compound & symmetry & method & remark & result \\
\hline
LiTiPdIn & F-43m & TASK & - & directional harmonic mean hole mass ⟨1/m$_{h}$*⟩⁻¹ 0.874 m₀ \\
orthorhombic Cs$_{2}$RbKH$_{4}$ & Cmmm & HSE06 & doubtful & directional harmonic mean hole mass ⟨1/m$_{h}$*⟩⁻¹ 0.755 m₀ \\
MnAlSn & I4mm & LDA (VWN) & doubtful: the gap is so narrow that the bands may be inverted & directional harmonic mean hole mass ⟨1/m$_{h}$*⟩⁻¹ 1.655 m₀ \\
rhombohedral Mg$_{4}$Te$_{7}$O & R3 & LDA & doubtful: the gap is so narrow that the bands may be inverted & directional harmonic mean hole mass ⟨1/m$_{h}$*⟩⁻¹ 0.377 m₀ \\
SnZrCl6 & R-3 & LDA & doubtful & directional harmonic mean hole mass ⟨1/m$_{h}$*⟩⁻¹ 1.416 m₀ \\
BaGa2SiN4 & I-42m & r2SCAN & - & directional harmonic mean hole mass ⟨1/m$_{h}$*⟩⁻¹ 0.875 m₀ \\
tetragonal CaZnGeSe$_{4}$ & I$\bar{4}$ & mTASK & - & directional harmonic mean hole mass ⟨1/m$_{h}$*⟩⁻¹ 1.180 m₀ \\
tetragonal Li$_{2}$MgSiSe$_{4}$ & I$\bar{4}$ & PBEsol & doubtful & directional harmonic mean hole mass ⟨1/m$_{h}$*⟩⁻¹ 1.043 m₀ \\
orthorhombic SrPb$_{4}$S$_{5}$ & Immm & GAM & - & directional harmonic mean hole mass ⟨1/m$_{h}$*⟩⁻¹ 0.299 m₀ \\
SnPtS2Se2 & Imm2 & r2SCAN & - & directional harmonic mean hole mass ⟨1/m$_{h}$*⟩⁻¹ 0.601 m₀ \\
orthorhombic ZrTiPdPtSi$_{2}$ & I2$_{1}$2$_{1}$2$_{1}$ & MS1 & - & directional harmonic mean hole mass ⟨1/m$_{h}$*⟩⁻¹ 0.668 m₀; formation energy referenced to the P$\bar{4}$m2 phases of ZrTiPt$_{2}$Si$_{2}$ and ZrTiPd$_{2}$Si$_{2}$ -0.260 meV per atom \\
CaTaNO2 & I4/mcm & BLYP & - & directional harmonic mean hole mass ⟨1/m$_{h}$*⟩⁻¹ 0.407 m₀ \\
rhombohedral CsTlPb$_{2}$Cl$_{6}$ & R3 & TASK & - & directional harmonic mean hole mass ⟨1/m$_{h}$*⟩⁻¹ 0.413 m₀ \\
tetragonal LiSrAs & P4/nmm & GAM & doubtful & directional harmonic mean hole mass ⟨1/m$_{h}$*⟩⁻¹ 0.285 m₀ \\
tetragonal ordered Mg$_{0.2}$Cd$_{0.8}$S & I$\bar{4}$m2 & LDA & - & directional harmonic mean hole mass ⟨1/m$_{h}$*⟩⁻¹ 0.354 m₀ \\
tetragonal MgCdZn$_{2}$Se$_{4}$ & I$\bar{4}$2m & vdW-DF2 & - & directional harmonic mean hole mass ⟨1/m$_{h}$*⟩⁻¹ 0.234 m₀ \\
monoclinic Sr$_{2}$Sb$_{2}$O$_{5}$ & C2/m & r2SCAN & doubtful & directional harmonic mean hole mass ⟨1/m$_{h}$*⟩⁻¹ 0.923 m₀ \\
cubic ordered MgTe$_{0.75}$S$_{0.25}$ & P$\bar{4}$3m & AM05 & doubtful & directional harmonic mean hole mass ⟨1/m$_{h}$*⟩⁻¹ 0.622 m₀ \\
tetragonal AgTlSiSe$_{4}$ & I$\bar{4}$ & MS1 & doubtful & directional harmonic mean hole mass ⟨1/m$_{h}$*⟩⁻¹ 1.092 m₀ \\
Y2Zn2AsSbO2 & P4mm & PBEsol & - & directional harmonic mean hole mass ⟨1/m$_{h}$*⟩⁻¹ 0.303 m₀; VRH shear modulus G 35.57 GPa; aggregate Young's modulus Y (VRH) 92.61 GPa; C$_{11}$ 181.9 GPa; C$_{12}$ 35.22 GPa \\
triclinic ordered Mo$_{0.75}$W$_{0.25}$O$_{3}$ & P1 & r2SCAN & doubtful & directional harmonic mean hole mass ⟨1/m$_{h}$*⟩⁻¹ 3.024 m₀ \\
orthorhombic lanthanum orthoantimonate & Cmmm & LMBJ & - & directional harmonic mean hole mass ⟨1/m$_{h}$*⟩⁻¹ 1.259 m₀ \\
trigonal KLiCdSe$_{2}$ & P3m1 & PBEsol & - & directional harmonic mean hole mass ⟨1/m$_{h}$*⟩⁻¹ 0.462 m₀; VRH shear modulus G 17.14 GPa; aggregate Young's modulus Y (VRH) 43.31 GPa; C$_{11}$ 57.78 GPa; C$_{12}$ 22.32 GPa \\
tetragonal Li$_{2}$AlBS$_{4}$ & I$\bar{4}$ & r2SCAN & - & directional harmonic mean hole mass ⟨1/m$_{h}$*⟩⁻¹ 0.613 m₀ \\